First-principles data

Formula; Space group; Method; Result
hexagonal niobium iridium silicide (NbIrSi); P-62m; PBEsol; formation energy -0.8 eV per atom
monoclinic Ba-Rh-Au compound Ba4RhAu; C2/m; PBEsol; K0 14 GPa